LAK on r²SCAN geometries run on low-density a-InGaZnO₄ model with ρ = 4.75 g·cm⁻³, Ga atom (bonded to 4 O; 4.00 Å from the defect) at an O vacancy (charge +2; the missing O was bonded to 1 In, 1 Ga and 2 Zn; nearest metals Zn at 2.0 Å, Ga at 2.1 Å, Zn at 2.1 Å, In at 2.9 Å and Zn at 3.1 Å) (remark: such values missed their lab check; a learned potential made the glass) finished: ⁷¹Ga quadrupolar coupling constant C_Q = -14.5 MHz